According to PET-OMat-S (machine-learned potential), As2 Sr2 Zn1 (P3m1) has an isotropic shear modulus μ (Hill approximation) of 16.77 GPa, an isotropic Young's modulus in the Voigt–Reuss–Hill (VRH) scheme of 42.64 GPa, a stiffness matrix element C11 of 68.75 GPa, a stiffness matrix element C12 of 22.81 GPa, a stiffness matrix element C13 of 14.25 GPa and a stiffness matrix element C33 of 46.48 GPa.
According to SevenNet-0 (machine-learned potential), Al1 Ga1 Se5 (I-4) has an isotropic shear modulus μ (Hill approximation) of 13.34 GPa, an isotropic Young's modulus in the Voigt–Reuss–Hill (VRH) scheme of 32.02 GPa, a highest zone-center phonon frequency of the computed cell of 342.2 cm^-1, an excess enthalpy over a mechanical mixture of I4/m Ga2Se5 and I4/m Al2Se5 of 0.449 meV atom⁻¹, a Poisson's ratio from the Hill-averaged bulk and shear moduli of 0.200 and a longitudinal wave velocity of the polycrystalline aggregate of 2.847 km/s.
According to DFT-PBEsol, Au2 Na1 Te2 Tl1 (P-3m1) has an isotropic shear modulus μ (Hill approximation) of 13.18 GPa, an isotropic Young's modulus in the Voigt–Reuss–Hill (VRH) scheme of 35.41 GPa, a stiffness matrix element C11 of 99.67 GPa, a stiffness matrix element C12 of 70.76 GPa, a stiffness matrix element C13 of 17.67 GPa and a stiffness matrix element C33 of 27.80 GPa.
At the SevenNet-l3i5 (machine-learned potential) level, Hf3ZrCN3 (Pm-3m) shows an isotropic shear modulus μ (Hill approximation) of 134.5 GPa, an isotropic Young's modulus in the Voigt–Reuss–Hill (VRH) scheme of 344.2 GPa, a stiffness matrix element C11 of 496.8 GPa, a stiffness matrix element C12 of 142.5 GPa, a stiffness matrix element C44 of 111.7 GPa and a Poisson's ratio from the Hill-averaged bulk and shear moduli of 0.280.
At the PET-OMat-S (machine-learned potential) level, Pd3 Si3 Ti2 Zr1 (P3m1) shows an isotropic shear modulus μ (Hill approximation) of 58.26 GPa, an isotropic Young's modulus in the Voigt–Reuss–Hill (VRH) scheme of 153.8 GPa, a stiffness matrix element C11 of 228.8 GPa, a stiffness matrix element C12 of 102.5 GPa, a stiffness matrix element C13 of 94.56 GPa and a stiffness matrix element C33 of 238.4 GPa.
According to SevenNet-l3i5 (machine-learned potential), Ir1 O4 Ta1 (I41md) has an isotropic shear modulus μ (Hill approximation) of 71.69 GPa, an isotropic Young's modulus in the Voigt–Reuss–Hill (VRH) scheme of 196.2 GPa, a stiffness matrix element C11 of 473.5 GPa, a stiffness matrix element C12 of 56.11 GPa, a stiffness matrix element C13 of 208.5 GPa and a stiffness matrix element C33 of 345.5 GPa.
At the PET-OMAD-S (machine-learned potential) level, SrAl2SnSi (I4mm) (remark: doubtful: it relaxed to a cell whose proportions differ from the given one's by over 8%) shows an isotropic shear modulus μ (Hill approximation) of 7.61 GPa, an isotropic Young's modulus in the Voigt–Reuss–Hill (VRH) scheme of 21.55 GPa, a stiffness matrix element C11 of 66.14 GPa, a stiffness matrix element C12 of 48.04 GPa, a stiffness matrix element C13 of 36.79 GPa and a stiffness matrix element C33 of 40.36 GPa.
According to GFN1-xTB (tight binding), Ge1 Si4 Sn1 (P3m1) has an isotropic shear modulus μ (Hill approximation) of 33.63 GPa, an isotropic Young's modulus in the Voigt–Reuss–Hill (VRH) scheme of 87.58 GPa, a stiffness matrix element C11 of 119.5 GPa, a stiffness matrix element C12 of 50.69 GPa, a stiffness matrix element C13 of 45.15 GPa and a stiffness matrix element C33 of 145.0 GPa.
At the PET-OMat-S+D3(BJ) (machine-learned potential) level, Al5 As3 P2 (Imm2) shows an isotropic shear modulus μ (Hill approximation) of 41.94 GPa, an isotropic Young's modulus in the Voigt–Reuss–Hill (VRH) scheme of 107.0 GPa, a Poisson's ratio from the Hill-averaged bulk and shear moduli of 0.275, a Vickers hardness (empirical model) of 6.334 GPa, a longitudinal wave velocity of the polycrystalline aggregate of 6.477 km/s and a transverse wave speed cT in a polycrystalline solid of 3.606 km/s.
At the PET-MAD-S 1.6 (machine-learned potential) level, F1 H2 Li3 (Immm) shows an isotropic shear modulus μ (Hill approximation) of 46.00 GPa, an isotropic Young's modulus in the Voigt–Reuss–Hill (VRH) scheme of 104.1 GPa, a Poisson's ratio from the Hill-averaged bulk and shear moduli of 0.131, a longitudinal wave velocity of the polycrystalline aggregate of 8.659 km/s, a transverse wave speed cT in a polycrystalline solid of 5.641 km/s and a Debye temperature ΘD from the average sound velocity of 920.3 K.
At the MACE-MPA-0 (machine-learned potential) level, CaAu4P2 (R-3m) shows an isotropic shear modulus μ (Hill approximation) of 6.04 GPa, an isotropic Young's modulus in the Voigt–Reuss–Hill (VRH) scheme of 17.55 GPa, a stiffness matrix element C11 of 66.81 GPa, a stiffness matrix element C12 of 55.93 GPa, a stiffness matrix element C13 of 61.11 GPa and a stiffness matrix element C33 of 78.08 GPa.
At the DFT-PBEsol level, Ge1 Hg1 Li2 S2 Te2 (Fmm2) shows an isotropic shear modulus μ (Hill approximation) of 12.99 GPa, an isotropic Young's modulus in the Voigt–Reuss–Hill (VRH) scheme of 34.30 GPa, a Poisson's ratio from the Hill-averaged bulk and shear moduli of 0.320, a longitudinal wave velocity of the polycrystalline aggregate of 3.135 km/s, a transverse wave speed cT in a polycrystalline solid of 1.612 km/s and a Debye temperature ΘD from the average sound velocity of 183.4 K.